First-principles data

When a sulfur atom occupying an oxygen lattice site in monoclinic ZrO2 in P21/c (at the O site with 3 Zr neighbors (average distance 2.09 Å), spin moment 0 μB in the +6 charge state and 1 μB in the +5 charge state, with the +5 charge state in a metastable structure) is calculated with DD-r2SCAN (remark: it has rearranged away from the named sites; one charge is never the lowest (negative U); an unsure charge correction), the (6+/5+) defect level above the top of the valence band is 4.45 eV and the (6+/5+) defect level below the bottom of the conduction band is 1.56 eV.

We ran r2SCAN on gallium on the nitrogen site in GaN (most stable geometry for each charge state) (remark: not checked against measurements) and found that its (+/0) defect level above the top of the valence band is 1.58 eV, its dε(+1/0)/dP, referenced to the VBM is 2 meV/GPa and its d[EC − ε(+1/0)]/dP is 33 meV/GPa.

When an extra Au atom on the S side of free-standing Janus monolayer MoSSe in the 2H phase is calculated with dielectric-dependent range-separated hybrid r2SCAN (remark: such values missed their lab check), the (+/0) defect level above the top of the valence band is 1.02 eV, the donor ionization energy (+/0) is 1.57 eV, the (+1/0) charge transition level relative to the vacuum level is -5.31 eV, the acceptor ionization energy (0/−) is 2.41 eV, the (0/−) defect level below the bottom of the conduction band is 0.18 eV and the (0/-1) charge transition level relative to the vacuum level is -3.92 eV.

When interstitial iron in 4H-SiC (total magnetic moment 3 μB for q = +1 and 2 μB for q = 0, metastable configuration at q = +1) is calculated with DD-r2SCAN, the (+/0) defect level above the top of the valence band is 1.77 eV and the donor ionization energy (+/0) is 1.73 eV.

We ran HSE06 on indium adatom on free-standing single-layer 1T-SnS2 (remark: the defect holds the carrier little better than the perfect sheet does; such values missed their lab check) and found that its (2+/+) defect level above the top of the valence band is -0.36 eV, its (2+/+) defect level below the bottom of the conduction band is 2.88 eV and its (+2/+1) charge transition level relative to the vacuum level is -7.80 eV.

We ran HISS on a nitrogen atom occupying an oxygen lattice site in low quartz (SiO2) (μ_tot(q = 0) = 1 μB, μ_tot(q = -1) = 0 μB) (remark: this method missed its lab check) and found that its acceptor ionization energy (0/−) is 4.54 eV and its (0/−) defect level below the bottom of the conduction band is 4.44 eV.

When an iron atom occupying a hafnium lattice site in orthorhombic ordered Hf0.5Zr0.5O2 in Cmmm is calculated with r2SCAN with HSE06 band edges (remark: less sure for a partly filled d or f shell; a charge may not be stable; the host's gap may be too narrow; this method missed its lab check), the (+/0) defect level above the top of the valence band is 1.06 eV, the donor ionization energy (+/0) is 4.23 eV, the acceptor ionization energy (0/−) is 1.20 eV and the (0/−) defect level below the bottom of the conduction band is 4.10 eV.

We ran r2SCAN on interstitial oxygen in amorphous indium gallium oxide (In:Ga = 1:1) (site that forms a peroxide in charge state 0, with one O bonded to Ga at 1.92 Å and In at 2.27 Å and the other to Ga at 1.91 and 2.05 Å) (remark: a learned potential made the glass; not checked against measurements, and a related check on crystals missed; one site in one model) and found that its (0/2−) defect level above the top of the valence band is 1.07 eV.

We ran DD-RSH-CAM on a tin atom occupying a bismuth lattice site in orthorhombic SrBi2Ta2O9 in Cmc21 (remark: this method missed its lab check) and found that its (+/−) defect level above the top of the valence band is 3.01 eV and its (+/−) defect level below the bottom of the conduction band is 1.46 eV.

We ran PBEsol on r2SCAN geometries on an extra Mg atom in FSG dielectric (SiOF) (7% F) (lowest-energy site per supercell, averaged over supercells) (remark: not checked against measurements; the glass is a bond-switching model) and found that its (2+/0) defect level above the top of the valence band is 3.29 eV.

We ran r2SCAN+rVV10 on Mo-substitutional Ag in freestanding ML 2H-MoS2 (remark: such values missed their lab check) and found that its (−/2−) defect level above the top of the valence band is 2.27 eV, its (−/2−) defect level below the bottom of the conduction band is -0.50 eV and its (-1/-2) charge transition level relative to the vacuum level is -3.89 eV.

We ran r2SCAN on a nitrogen atom occupying an oxygen lattice site in monoclinic InGaZnO4 in P2/m (ordered cations, ground-state configuration in each charge state) (remark: not checked against measurements) and found that its acceptor ionization energy (0/−) is 1.29 eV, its dε(0/-1)/dP, referenced to the VBM is -7 meV/GPa and its d[EC − ε(0/-1)]/dP is 27 meV/GPa.